At the r²SCAN level, NaScW$_{2}$O$_{8}$ in P$\bar{3}$m1 shows a formation energy from the elements of -2.6 eV/atom. According to r²SCAN, LuBiO2 in R-3m has a density of states within about 0.2 eV of the Fermi energy of 0.113 states/eV per atom. According to GGA-PBEsol, MgPb$_{3}$TeS$_{2}$Se in P1 has a volume of 26 Å³/atom. According to GGA-PBEsol, Mn$_{2}$TiS$_{4}$ in Cm (-1.6% biaxial strain in the (001) plane) has a magnetization M of 0.3 μB per atom. According to r²SCAN, wurtzite GaAs in P63mc (+5.4% shear strain between [0001] and [1-100]) has an energy at which optical absorption first reaches 10 per micrometre of 2.365 eV, a reflectance at 589 nm of 34.97 %, a real refractive index (589 nm) of 3.876, a k (589 nm) of 0.254, a real refractive index (193 nm) of 1.361 and a k (193 nm) of 2.836. When unstrained GaAs (F-43m) is measured, the refractive index is 3.4 (infrared). According to LDA, PdN$_{2}$F$_{14}$ in I4/m (+3% biaxial strain in the (001) plane) has an E(ε) − E(0) of 1.854 meV atom⁻¹ and an average in-plane normal stress (+ tensile, − compressive) of 1.014 GPa. At the LDA level, NaCu$_{2}$VS$_{4}$ in P$\bar{4}$2m (+2.4% uniaxial strain along [110]) (remark: doubtful) shows a directionally averaged hole effective mass (harmonic mean) of 0.802 m_0. According to r²SCAN, ZrSb in P2$_{1}$3 has a density of states within about 0.2 eV of the Fermi energy of 0.394 states/eV per atom, a Voigt–Reuss–Hill shear modulus of 62.01 GPa, an isotropic Young's modulus in the Voigt–Reuss–Hill (VRH) scheme of 156.7 GPa, an elastic stiffness coefficient c$_{11}$ of 218.2 GPa, an elastic stiffness coefficient c$_{12}$ of 56.24 GPa and an elastic stiffness coefficient c$_{44}$ of 51.82 GPa. According to HSE, Bi$_{2}$Ge$_{3}$S$_{3}$Te$_{3}$ in R3m (remark: doubtful: it includes the strain energy of another functional's geometry) has a formation energy from the elements of -0.1 eV/atom. At the r2SCAN+rVV10 level, SiH$_{4}$ (silicon tetrahydride) in I$\bar{4}$3m shows a theoretical lowest direct band-gap energy E$_{dir}$ of 7.313 eV. At the GGA-PBEsol level, RuIrNi$_{4}$Si$_{6}$ in Pmm2 shows a bulk modulus of 211 GPa. At the AM05+U level, K$_{2}$NiPbO$_{4}$ in P2/m (no spin) (remark: doubtful: it includes the strain energy of another functional's geometry) shows an energy with respect to the ferromagnetically initialized state of 1730 meV per Ni atom. At the EAM (force field) level, Co$_{4}$Cu$_{5}$Ni in P2/m (-0.8% uniaxial strain along [100]) shows an E(ε) − E(0) of 0.390 meV atom⁻¹ and a tension-positive uniaxial stress of -1.372 GPa. At the PET-OMat-S (machine-learned potential) level, Zr2IrNi3 in R-3m shows a Voigt–Reuss–Hill shear modulus of 75.40 GPa, an isotropic Young's modulus in the Voigt–Reuss–Hill (VRH) scheme of 199.3 GPa, an elastic stiffness coefficient c$_{11}$ of 289.2 GPa, an elastic stiffness coefficient c$_{12}$ of 140.7 GPa, an elastic stiffness coefficient c$_{13}$ of 133.7 GPa and an elastic stiffness coefficient c$_{33}$ of 282.1 GPa. At the GGA-PBEsol level, Ba$_{2}$CoNi$_{3}$P$_{8}$ in P$\bar{4}$m2 shows a volume of 17 Å³/atom. According to r2SCAN+rVV10, W$_{2}$CrSe$_{4}$Te$_{2}$ in P3m1 has a directionally averaged hole effective mass (harmonic mean) of 1.582 m_0. At the HSE06+D3 level, Mg$_{2}$Ga$_{2}$S$_{5}$ in P$\bar{3}$m1 shows a theoretical lowest direct band-gap energy E$_{dir}$ of 2.446 eV. According to MACE-MPA-0 (machine-learned potential), PNO in Cc has a volume of 13 Å³/atom. According to r²SCAN, MnAu$_{5}$ in C2/m has a theoretical band-gap energy of 0.0 eV. At the GGA-PBEsol level, Nb$_{4}$Ni$_{3}$ in P6/mmm shows a density of states within about 0.2 eV of the Fermi energy of 1.035 states/eV per atom, a Voigt–Reuss–Hill shear modulus of 110.4 GPa, an isotropic Young's modulus in the Voigt–Reuss–Hill (VRH) scheme of 282.5 GPa, an elastic stiffness coefficient c$_{11}$ of 381.0 GPa, an elastic stiffness coefficient c$_{12}$ of 132.8 GPa and an elastic stiffness coefficient c$_{13}$ of 117.4 GPa. At the PET-OMAD-S (machine-learned potential) level, ZrAuSn in P63mc shows a formation energy from the elements of -0.5 eV/atom. According to vdW-DF2, CoNi$_{4}$ in Immm has a magnetization M of 0.8 μB per atom. At the GGA-PBEsol level, BaYLiSSe$_{2}$ in Cmcm shows a formation energy from the elements of -1.9 eV/atom. At the BEEF-vdW level, rutile vanadium(IV) oxide (+1.5% uniaxial strain along [110]) shows a magnetization M of 0.3 μB per atom. According to r2SCAN+D3(BJ), C$_{5}$H$_{4}$N$_{2}$O$_{3}$Te$_{2}$ in P$\bar{1}$ has a density of 2.992 g/cc, an average nearest-neighbor distance of 1.274 Å, a unit-cell edge length a of 6.295 Å, a lattice parameter b of 8.158 Å, a cell parameter along the c axis of 9.908 Å and an avg. NN distance at the Te site (2 neighbors) of 2.126 Å. According to LDA, SbAs$_{3}$Se$_{6}$ in P2$_{1}$/m (+1.6% uniaxial strain along [100], other dimensions held) has a theoretical band-gap energy of 0.5 eV. According to GGA-PBEsol, RuAuF$_{6}$ in R$\bar{3}$m (remark: without LO-TO splitting) has a highest-frequency Γ mode without LO–TO splitting of 609 cm-1. According to HSE, ordered CdPb$_{2}$Se$_{1.5}$S$_{1.5}$ in P1 has a theoretical lowest direct band-gap energy E$_{dir}$ of 1.824 eV. At the GFN1-xTB (tight binding) level, Ga3Al5PAs7 in R3m (at 1.5 GPa) shows a volume of 22 Å³/atom. At the EAM (force field) level, CoCu$_{7}$ in P2/m shows a volume of 12 Å³/atom. According to PET-OMAD-S (machine-learned potential), Ir$_{2}$NiCu$_{2}$Al$_{5}$ in Cm (+1.5% biaxial strain in the (010) plane) has an E(ε) − E(0) of 4.995 meV atom⁻¹ and an average in-plane normal stress (+ tensile, − compressive) of 3.637 GPa. According to r²SCAN, CdIn$_{2}$GeP$_{4}$ in I$\bar{4}$2m has a theoretical band-gap energy of 1.1 eV.